Calculated properties

Task: estimate the r2SCAN+rVV10 result for an isolated slab with 6 metal-atom layers built from bulk ferroelectric Pca21 ZrO₂ in the (100) orientation (polar axis c, 1×2 cell, bare) (remark: the same calculation in HSE06 missed its lab check; the k-mesh can miss a band edge).
Answer: E_vac − E_VBM(bulk) averaged over both surfaces 7.78 eV

Q: What does r2SCAN+rVV10 give for a free-standing (110) film of 8 cation layers cut from monoclinic (P21/c) Hf0.5Zr0.5O2 (Hf and Zr in alternate planes, with 1 × (O replaced by NH) on each face per 38 Å² cell) (remark: not checked against measurements; sensitive to the arrangement of H; the k-mesh can miss a band edge)?
A: The E_vac − E_VBM at the surface with the higher E_vac is 5.44 eV, the ionisation potential referenced to the lower of the two faces' vacuum levels is 5.39 eV, the depth of the conduction band minimum below the higher of the two surface vacuum levels is 1.57 eV, the EEA on the low-vacuum-level side of the slab is 1.52 eV and the computed bandgap energy (counting any surface states) is 3.87 eV.

Task: estimate the one-shot HSE06 on r2SCAN+rVV10 orbitals and geometries result for a t-HfO₂ (100) slab in vacuum (P42/nmc, 8 cation layers) (indexed on a 3.6 × 3.6 × 5.2 Å cell, with 1 NH3 taken up on each face per 37 Å² cell) (remark: not checked against measurements; it may have no barrier to the lower form; sensitive to the arrangement of H; only metastable; the k-mesh can miss a band edge).
Answer: ionization energy averaged over both surfaces 6.41 eV, χ (mean of both faces) 1.13 eV and computed bandgap energy (counting any surface states) 5.28 eV

Task: estimate the r2SCAN+rVV10 result for a t-HfO₂ (101) slab in vacuum (P42/nmc, 6 cation layers) (indexed on a 3.6 × 3.6 × 5.2 Å cell, bare, doped with 2 Sc for Hf and 1 O vacancy per 45 Å² cell, dopants in the middle layers) (remark: not checked against measurements; includes the doped film's leaving its phase; the k-mesh can miss a band edge).
Answer: E_vac − E_VBM at the surface with the higher E_vac 6.72 eV, ionisation potential referenced to the lower of the two faces' vacuum levels 6.50 eV, depth of the conduction band minimum below the higher of the two surface vacuum levels 2.39 eV, EEA on the low-vacuum-level side of the slab 2.17 eV and computed bandgap energy (counting any surface states) 4.33 eV